Simulation summary

At the DFT-LDA level, PdNi5 [Cmmm] shows a D(E) averaged from about 0.2 eV below to about 0.2 eV above E_F of 1.759 states/eV per atom, a spin polarisation near the Fermi level of -77.56 % and a maximum site-projected spin moment of 0.650 μB.
According to rev-vdW-DF2, Rh₃V [Pm-3m, cubic] has a D(E) averaged from about 0.2 eV below to about 0.2 eV above E_F of 0.610 states/eV per atom and an average electron speed at the Fermi level of 4.811 10⁵ m/s.
At the BEEF-vdW level, Al₂CoRh [Fm-3m, cubic] shows a D(E) averaged from about 0.2 eV below to about 0.2 eV above E_F of 0.434 states/eV per atom, an average electron speed at the Fermi level of 3.659 10⁵ m/s, a Voigt–Reuss–Hill shear modulus of 91.99 GPa, an isotropic Young's modulus in the Voigt–Reuss–Hill (VRH) scheme of 236.1 GPa, an elastic stiffness c11 of 267.5 GPa and an elastic stiffness c12 of 138.4 GPa.
According to optB88-vdW, PdNb2S6 [C2/m] has a D(E) averaged from about 0.2 eV below to about 0.2 eV above E_F of 0.175 states/eV per atom.
At the SCAN level, HfZr3O [Pm-3m] shows a D(E) averaged from about 0.2 eV below to about 0.2 eV above E_F of 0.710 states/eV per atom.
According to r2SCAN meta-GGA, Cu₃Ag₂Mo₃ [Amm2, orthorhombic] has a D(E) averaged from about 0.2 eV below to about 0.2 eV above E_F of 0.506 states/eV per atom.
At the r2SCAN+SOC level, ordered In₀.₅Al₀.₂₅Ga₀.₂₅S [I-42m, tetragonal] shows a D(E) averaged from about 0.2 eV below to about 0.2 eV above E_F of 0.038 states/eV per atom.
At the WC level, AuAlSr₂ [Amm2, orthorhombic] shows a D(E) averaged from about 0.2 eV below to about 0.2 eV above E_F of 0.816 states/eV per atom and an average electron speed at the Fermi level of 3.832 10⁵ m/s.
According to vdW-DF3-opt1, CuPt₂Si [P4/mmm, tetragonal] has a D(E) averaged from about 0.2 eV below to about 0.2 eV above E_F of 0.369 states/eV per atom and an average electron speed at the Fermi level of 6.352 10⁵ m/s.
According to DFT (PBEsol), ZnV₅ [Cmmm, orthorhombic] has a D(E) averaged from about 0.2 eV below to about 0.2 eV above E_F of 1.139 states/eV per atom, a Voigt–Reuss–Hill shear modulus of 54.76 GPa, an isotropic Young's modulus in the Voigt–Reuss–Hill (VRH) scheme of 149.2 GPa, a ν (Hill average) of 0.362, a polycrystalline P-wave velocity of 6.093 km/s and an aggregate shear-wave velocity V_S of 2.834 km/s.
According to TM, TaTi₂Sb [P4/mmm, tetragonal] (constrained to the Ti₂TaBi lattice) has a D(E) averaged from about 0.2 eV below to about 0.2 eV above E_F of 0.760 states/eV per atom and an average electron speed at the Fermi level of 3.281 10⁵ m/s.
At the TM level, LaYGa2In2 [P-3m1] shows a D(E) averaged from about 0.2 eV below to about 0.2 eV above E_F of 0.461 states/eV per atom.
According to HSE06 hybrid DFT, InMg₂ [P-62m, hexagonal] (constrained to the Mg₂Ge lattice) has a D(E) averaged from about 0.2 eV below to about 0.2 eV above E_F of 0.402 states/eV per atom.
According to PBEsol+SOC, Al₂SnFe₃ [P4/mmm, tetragonal] has a D(E) averaged from about 0.2 eV below to about 0.2 eV above E_F of 0.917 states/eV per atom, a maximum site-projected spin moment of 0.738 μB and a maximum magnitude of the site-projected orbital moment of 0.050 μB.
According to r2SCAN meta-GGA, orthorhombic PtSi [Pnma, orthorhombic] (-1% [001] uniaxial strain) has a D(E) averaged from about 0.2 eV below to about 0.2 eV above E_F of 0.221 states/eV per atom, a ΔE vs. the undeformed cell of 0.973 meV per atom and a stress along the uniaxial loading direction (positive for tension) of -2.215 GPa.
According to r2SCAN meta-GGA, GaIr₂Mg [Fm-3m, cubic] has a D(E) averaged from about 0.2 eV below to about 0.2 eV above E_F of 0.239 states/eV per atom and an average electron speed at the Fermi level of 10.46 10⁵ m/s.